Calculations on LiSbS2 (No. 15) with r²SCAN yield an E_f of -0.77 eV atom⁻¹.